DFT results

r2SCAN gives interstitial H in amorphous InGaZnO4 of low density (5.53 g/cm³) (charge -1, with H bonded to Zn at 1.75 Å, In at 1.95 Å, and 2.62 Å from the nearest O) (remark: a learned potential made the glass; this method's wavenumbers just missed their lab check) a highest H vibrational frequency in the harmonic approximation of 1444 1/cm and a Bader charge of H of -0.47 e.

transition-state theory on optB88-vdW//r2SCAN+rVV10 (no better than guessing on published processes) gives the initial uptake of trimethylaluminium after the inhibitor acetic acid (100 Pa; a layer with a one-molecule gap in each cell wherever it stays) on bare Cu(111) as against amorphous Al2O3 with 7.2 × 10¹⁴ OH/cm² (precursor at 10 Pa) (remark: r2SCAN+rVV10 missed its lab check on sticking probabilities; first steps on ideal surfaces, not a film's selectivity; one patch of a glass that a learned potential made; the slab has a lower form; this approach missed its lab check on selectivity; uptake on Al2O3 is rough; uptake on Cu(111) is rough) an orders of magnitude by which uptake on Cu(111) is faster than on Al2O3 at 150 °C of -0.6, an orders of magnitude by which uptake on Cu(111) is faster than on Al2O3 at 250 °C of -0.2 and an orders of magnitude by which uptake on Cu(111) is faster than on Al2O3 at 350 °C of 0.1.

r2SCAN gives WSi2 (space group I4/mmm) (C11b structure, in compression along [110], other stresses relaxed) (remark: past the first instability in r2SCAN) a (V − V0)/V0 at 16% strain in compression of -8.4 %, a (V − V0)/V0 at 17.4% strain in compression of -7.8 %, a (V − V0)/V0 at 18% strain in compression of -7.6 %, a (V − V0)/V0 at 19% strain in compression of -7.0 % and a (V − V0)/V0 at 20% strain in compression of -5.6 %.

RPBE//r2SCAN+rVV10 gives the reaction SiH3CH3(g) → SiH2CH3* + H* (dissociative adsorption; SiH2CH3 goes to the Ge atom and H to the Si atom) at the two atoms of one dimer (bare Si and bare Ge) on clean Si0.75Ge0.25(001)-(2×1) with ain-plane = a_Si (ε = −1.0%) (2.36 nm² cell) (remark: r2SCAN+rVV10 missed its lab check on barriers; one random arrangement of the alloy) an activation energy from the adsorbed state of 0.40 eV, a transition-state energy relative to the separated reactants of 0.47 eV, a barrier for the reverse reaction of 1.68 eV and an energetic span of the reaction path (largest rise from any state to a later one) of 0.47 eV.

RPBE//rev-vdW-DF2 predicts that an orthorhombic Rh2Si(102) slab (space group Pnma, no. 62) (outer planes as cut: Rh/Rh/Rh/Rh at depths of 0.0/0.1/0.3/0.7 Å, axes: 5.5 × 3.9 × 7.4 Å) (remark: not checked against measurements) has a work function Φ of 4.39 eV.

r2SCAN+rVV10 predicts that tricarbonyl(trimethylenemethane)ruthenium adsorbed on a full inhibitor layer of benzoic acid (bound by PhCOOH + NH2* → C7H5O2* + NH3; 4.3 per nm²) on a-Si3N4 surface bearing 4.3 NH2 groups and 4.3 NH groups per nm² (1.16 nm² cell) (remark: one patch of a glass that a learned potential made; the slab has a lower form) has a shortest distance from the molecule's C to an inhibitor's H of 2.68 Å, a z-position of the precursor Ru relative to the top heavy atom of the undisturbed layer of 2.3 Å and a Bader net charge of the adsorbate of -0.01 e.

r2SCAN+rVV10//rev-vdW-DF2 gives CH3NHC* on Cu(111) (remark: the same calculation in rev-vdW-DF2 missed its lab check) an energy of formation from CH4(g), NH3(g) and H2(g) of 3.18 eV.

B2GP-PLYP-D3(BJ)//ωB97X-D3(BJ) predicts that the gas-phase dissociative ionization e⁻ + EtC≡CEt → CH3CH2CCCH2CH2⁺ (rearranged) + H + 2 e⁻ (parent molecule: 3-hexyne) (remark: this method's mean absolute error is over its lab check's limit) has a thermodynamic energy threshold E_thr at 0 K of 10.73 eV.

transition-state theory on HSE06-D3(BJ)//r2SCAN+rVV10 gives the reaction H(g) + Cl* → HCl(g) (abstraction by a radical) at a surface Si atom on Si(001)-2x1:Cl (2.36 nm² cell) (remark: r2SCAN+rVV10 missed its lab check on barriers) a base-10 logarithm of the per-site rate (s⁻¹, per free site) of barrier crossing from the gas at 1 Torr and 400 °C of 3.3, a base-10 logarithm of the per-site rate (s⁻¹, per free site) of barrier crossing from the gas at 1 Torr and 600 °C of 4.0, a base-10 logarithm of the per-site rate (s⁻¹, per free site) of barrier crossing from the gas at 1 Torr and 800 °C of 4.4 and a base-10 logarithm of the per-site rate (s⁻¹, per free site) of barrier crossing from the gas at 1 Torr and 1000 °C of 4.6.

r2SCAN+rVV10 gives the reaction Hf(NMe2)4 → C8H23HfN4* + H* (by C-H scission; Hf(NMe2)4 = tetrakis(dimethylamido)hafnium) at a full inhibitor layer of HCOOH (bound by HCOOH → CHO2* + ½ H2; 7.4 per nm²) on clean W(110) (1.48 nm² cell) (remark: the inhibitors move aside, over an unknown barrier) a Bader charge of the reacting W atom at the transition state of 0.15 e, a Bader charge of the reacting C atom at the transition state of 0.56 e and a Bader charge of the reacting H atom at the transition state of -0.20 e.

r2SCAN gives Ge-substituted Pbca Hf0.5Zr0.5O2 (antipolar orthorhombic), Ge/(all cations) = 9.38% (stress-free, one quasi-random Zr15Hf14Ge3O64 cell) (remark: not checked against measurements) a relative energy (polar Pca2_1 phase = 0) of 43.5 meV per formula unit.

RPBE//rev-vdW-DF2 gives OSiO(ads) → SiO(ads) + O(ads) on Si-terminated NbSi2(10-12) (remark: not checked against measurements; the surface itself rearranges) a ΔEr (each adsorbed species calculated separately) of -0.21 eV.

r2SCAN gives boron at the hafnium position (B_{Hf}) in orthorhombic ordered Hf0.5Zr0.5O2 (space group Cmmm, no. 65) (remark: this charge state isn't settled) a Bader charge on B for defect charge state q = +3 of 2.42 e, a Bader charge on B for defect charge state q = +2 of 2.42 e and a Bader charge on B for defect charge state q = -1 of 2.42 e.

r2SCAN+rVV10//rev-vdW-DF2 gives CH3N(C)CH2CH2N(CH2)CH3 adsorbed on Al/Co-terminated CoAl(110) (remark: the same calculation in rev-vdW-DF2 missed its lab check; the slab's lower magnetic state isn't used) an energy of formation from CH4(g), NH3(g) and H2(g) of 5.40 eV.

r2SCAN+rVV10 gives a freestanding (101)-oriented rutile TiO2 (P42/mnm) film 7 cation layers thick (bare) (remark: not checked against measurements) a mean cation q_Bader (cation layer 1 from the surface, two-face average) of 2.29 e, a mean cation q_Bader (cation layer 2 from the surface, two-face average) of 2.35 e, a mean cation q_Bader (cation layer 3 from the surface, two-face average) of 2.36 e and a mean cation q_Bader (cation layer 4 from the surface, two-face average) of 2.37 e.

BEEF-vdW on rev-vdW-DF2 geometries predicts that an ordered monolayer of the sulfonic acid C18H38O3S (R-SO3H → RSO3* + H*, R = octadecyl, H* on a surface anion) on clean monoclinic ZrO2(-111) (4.51 molecules per nm², 2 per cell) (remark: not checked against measurements) has a reaction energy per molecule relative to the uncoated surface and gas-phase molecules (negative = favorable) of -2.65 eV.

PBEsol ΔSCF on r2SCAN+rVV10 geometries predicts that a C atom (in C4H12NSi; bonded to 3 H and N; one of 2 alike) of reacted SiMe2(NMe2)2 (split into C4H12NSi (on Ge and Si) and C2H6N (on Si)) on bare Si0.5Ge0.5(100), with buckled dimers (p(2×2)) (coverage 0.82 per nm²) (remark: not checked against measurements; one random arrangement of the alloy; other products may be lower) has a C 1s core-level binding energy minus that of C bonded to 3 H and one N in SiMe2(NMe2)2(g) of -0.18 eV.

r2SCAN+rVV10 predicts that GaMe3 adsorbed on amorphous SiO2 with 2.1 OSiMe3 and 2.1 OH per nm² (coverage 0.69 per nm², intact) (remark: distant slab atoms move, so it may depend on the cell's size; one small patch, and a learned potential made the glass; the surface is metastable, as it has a lower form) has a shortest bond length between an Ga atom of the adsorbate and an O atom of the surface of 2.23 Å and a largest-magnitude change in Ga-C bond length on adsorption (signed) of 0.020 Å.

ωB97X-D3(BJ) gives gaseous SbO2F⁺ (doublet, cation of: fluorodioxoantimony) a zero-point vibrational energy (ZPVE) of 0.176 eV.

ωB97M-V//ωB97X-D3(BJ) gives the gas-phase dissociation Rh(thd)(CO)⁻ → Rh(thd)⁻ + CO (thd: 2,2,6,6-tetramethyl-3,5-heptanedionato) (remark: not checked against measurements; far from the other functionals; a ground state's spin is unsure; spin-contaminated) a ΔE of dissociation at 0 K of 2.92 eV.

B3LYP-D4/C-PCM predicts that the first transition state in the aqueous cleavage of the Si-O bond of Si(CH3)(OH)2-OSiH3 (a cluster model of a low-k organosilicate) by HF with H3PO4 (3 further explicit waters, etchant at 1 mol/L, its parts already together, associative path; at this point: Si-F forms and H transfer) has a r(Si–O_leaving) of 1.679 Å, an imaginary-mode frequency νi (magnitude) of 142 1/cm, a d(Si–F) of the forming bond of 2.173 Å and an attack angle relative to the bond to the leaving group of 171 degrees.

rev-vdW-DF2 predicts that substitutional C at the Ti site 1.0 Å below the Si-terminated C54-TiSi2(111) surface (axes a < b < c, C relaxes off the site) (remark: this method missed its lab check on pure metals; the clean surface is partly reconstructed; reference state: metastable, as a structure with a displaced host atom lies lower) has a segregation energy relative to the equivalent site 4.7 Å below the surface (negative if this site is favored) of -1.94 eV.

PBE0-D3(BJ)//ωB97X-D3(BJ) predicts that gaseous InH(OH2) (name: aquahydridoindium) (remark: not checked against measurements) has a first vertical ionization energy of 7.57 eV, an adiabatic ionization energy (AIE) of 7.14 eV, an adiabatic electron affinity for forming the anion as weakly bound fragments of 0.55 eV and a VDE (anion optimizes to a loose complex of fragments) of 0.76 eV.

transition-state theory on optB88-vdW//r2SCAN+rVV10 predicts that the reaction O-H* + MoCl5 → O-MoCl4* + HCl at a full inhibitor layer of butanethiol (bound by BuSH + OH* → C4H9S* + H2O; 3.1 per nm²) on amorphous Ta2O5 with 4.7 OH per nm² (1.27 nm² cell, gas at 10 Pa) (remark: not checked against measurements; from a constrained structure, not a true saddle; one patch of a glass that a learned potential made; other bonds change too; the reference layer relaxed to a lower form; the slab has a lower form; with estimated vibrations) has a log₁₀ of the net reaction rate per surface site (s⁻¹) at 250 °C, side reactions ignored of 0.3, a log₁₀ of the net reaction rate per surface site (s⁻¹) at 400 °C, side reactions ignored of 0.5 and a log₁₀ of the net reaction rate per surface site (s⁻¹) at 550 °C, side reactions ignored of 0.4.